Simulation summary

Compound, Case, Functional, Minimum Cr-Mo distance from the solute [Å], net Bader charge of the Cr solute [e], Hirshfeld magnetic moment of the Cr solute [Bohr magnetons], V_Voronoi of the Cr solute [Å^3]
Cr at the Σ9 (114)[1-10] symmetric tilt grain boundary in bcc Mo, "most stable site, one solute atom per 0.84 nm²", DFT-r2SCAN, 2.46, 0.02, 0.00, 13.9